compound; space group; method; valence band complexity factor Nv*K* from HSE06; smallest principal hole effective mass (HSE06) [m_0]; HSE06-calculated hole mass mh along the highest-mass direction [m_0]; HSE06 minimum direct VB1–VB2 splitting near the VBM [eV]; assured Nv*K* for holes (HSE06); assured hole density-of-states effective mass (HSE06) [m_0]
silver thiophosphate; Pmn2_1; HSE06; 1.2; 0.56; 2.77; 0.24; 1.2; 1.11
HgZn2Se2S; Cmc21; HSE06; 0.9; 0.48; 1.06; 0.02; 0.9; 0.70
Ga2GeTe; I-42d; HSE06; 0.9; 0.29; 0.37; 0.07; 0.9; 0.28
BaMg2Sb2; P-3m1; HSE06; 1.0; 0.35; 0.51; 0.05; 1.0; 0.40